DFT results

formula	symmetry	method	result
Al8Mn4Gd	I4/mmm	r²SCAN	quadrupole coupling size (Mn) 48.0 MHz; highest NQR line (Mn) 14.4 MHz
TiCo4Ga3	I4/mmm	r²SCAN	field gradient Vzz (Ti) 0.00 ×10²¹ V/m²; field gradient Vzz (Co) 2.01 ×10²¹ V/m²; field gradient's asymmetry (Co) 0.34; quadrupole coupling size (Co) 20.4 MHz; highest NQR line (Co) 4.33 MHz